Computed values

Crystal & System & Method & Remark & q for all E_F within the Si band gap [e] \\
\hline
an O vacancy with added H and OH near the interface of SiO2 on Si(001) (model 2) & 0.8 Å into the Si from interface 1 & HISS & one site in one model; shallow levels aren't counted; a lower structure may be missing & 0.00 \\